First-principles data

Compound & Symmetry & Case & Method & Remark & Electron affinity χ [eV] \\
\hline
(100)-oriented GaAlSb$_{2}$ surface & #115 & 15.2 Å thick layer & DFT (PBEsol) & - & 4.23 \\
(11$\bar{2}$0)-oriented Zn$_{2}$SSe surface & #160 & 3.9 Å thick layer & DFT (PBEsol) & - & 3.29 \\
(100)-oriented GeSiO$_{4}$ surface & #65 & 12.1 Å thick layer & HSE06@PBE & - & 4.57 \\
(010)-oriented Cd$_{3}$Zn$_{2}$Se$_{4}$Te surface & #8 & 8.6 Å thick layer & DFT (PBE) & - & 4.16 \\
ZrMo$_{2}$O$_{8}$ & #164 & sheet, 2 layers thick & HSE06@PBE & - & 4.96 \\
In$_{3}$GaSe$_{4}$ & #6 & sheet, 1-layer & HSEsol & doubtful & 4.17 \\
high-temperature clinoenstatite (MgSiO3) & C2/c & (001) surface, 9.9 Å film & DFT (PBE) & - & 3.17 \\
Ge2Sb4S3Te5 & Pm & sheet, 1 layer & rev-vdW-DF2 & doubtful & 5.35 \\